Simulation summary

HSE06 predicts that RaBaZnN2 (C2/m) has an electron Fermi-surface complexity factor calculated with the HSE06 hybrid functional of 2.3, a density of states effective mass for electrons m_de with the HSE06 hybrid functional of 1.52 mₑ, a HSE06 electron effective mass along the lightest direction of 0.59 mₑ, a HSE06 electron effective mass along the heaviest direction of 2.09 mₑ, a minimum same-k energy spacing from the lowest conduction band to the next near the conduction band minimum in HSE06 of 0.40 eV and an assured HSE06 conduction-band complexity factor of 2.3.

HSE06 predicts that SrZn2N2 (P-3m1, no. 164) has an electron Fermi-surface complexity factor calculated with the HSE06 hybrid functional of 0.9, a density of states effective mass for electrons m_de with the HSE06 hybrid functional of 0.17 mₑ, a HSE06 electron effective mass along the lightest direction of 0.17 mₑ, a HSE06 electron effective mass along the heaviest direction of 0.18 mₑ, a minimum same-k energy spacing from the lowest conduction band to the next near the conduction band minimum in HSE06 of 2.57 eV and an assured HSE06 conduction-band complexity factor of 0.9.

HSE06 gives Zn3In2O6 (R3m, no. 160) an electron Fermi-surface complexity factor calculated with the HSE06 hybrid functional of 1.0, a density of states effective mass for electrons m_de with the HSE06 hybrid functional of 0.25 mₑ, a HSE06 electron effective mass along the lightest direction of 0.25 mₑ, a HSE06 electron effective mass along the heaviest direction of 0.26 mₑ, a minimum same-k energy spacing from the lowest conduction band to the next near the conduction band minimum in HSE06 of 1.46 eV and an assured HSE06 conduction-band complexity factor of 1.0.

a calculation of masses (PBEsol's bands fitted to HSE06's, without spin-orbit coupling) gives Sr2BeSb2 (Ibam) an electron Fermi-surface complexity factor calculated with the HSE06 hybrid functional of 1.2, a density of states effective mass for electrons m_de with the HSE06 hybrid functional of 0.76 mₑ, a HSE06 electron effective mass along the lightest direction of 0.42 mₑ, a HSE06 electron effective mass along the heaviest direction of 1.15 mₑ, a minimum same-k energy spacing from the lowest conduction band to the next near the conduction band minimum in HSE06 of 0.33 eV and an assured HSE06 conduction-band complexity factor of 1.2.

a calculation of masses (PBEsol's bands fitted to HSE06's, with spin-orbit coupling) predicts that ZnGeSe2 (P3m1) has an electron Fermi-surface complexity factor calculated with the HSE06 hybrid functional of 3.1, a density of states effective mass for electrons m_de with the HSE06 hybrid functional of 0.61 mₑ, a HSE06 electron effective mass along the lightest direction of 0.19 mₑ, a HSE06 electron effective mass along the heaviest direction of 7.26 mₑ, a minimum same-k energy spacing from the lowest conduction band to the next near the conduction band minimum in HSE06 of 1.25 eV and an assured HSE06 conduction-band complexity factor of 3.1.

a calculation of masses (PBEsol's bands fitted to HSE06's, with spin-orbit coupling) gives 2H-MoSeS (P63mc, no. 186) an electron Fermi-surface complexity factor calculated with the HSE06 hybrid functional of 5.3, a density of states effective mass for electrons m_de with the HSE06 hybrid functional of 1.85 mₑ, a HSE06 electron effective mass along the lightest direction of 0.59 mₑ, a HSE06 electron effective mass along the heaviest direction of 0.62 mₑ, a minimum same-k energy spacing from the lowest conduction band to the next near the conduction band minimum in HSE06 of 0.03 eV and an assured HSE06 conduction-band complexity factor of 5.0.